At the B3LYP-D4/C-PCM with no outer waters level, the aqueous species B(O2)(OH)3²⁻ (tetrahedral, singlet, ligand bound by 1 O; ligand, in any protonation state: peroxide) shows a bond length from B to the ligand's O of 1.483 Å, a shortest bond length from B to hydroxide of 1.467 Å and a longest bond length from B to hydroxide of 1.489 Å.